Computed values

Within r2SCAN+rVV10, a 5-layer stack of BN in Ab Bc Cb Ac Cb stacking (bottom-up stacking notation, uppercase anions) (remark: not checked against measurements) is found to have a conduction band minimum relative to the vacuum above (at M) of -1.243 eV, a share of the conduction band minimum on layer 1 from the bottom of 8 %, a share of the conduction band minimum on layer 2 from the bottom of 37 %, a share of the conduction band minimum on layer 3 from the bottom of 39 %, a share of the conduction band minimum on layer 4 from the bottom of 14 % and a share of the conduction band minimum on layer 5 from the bottom of 2 %.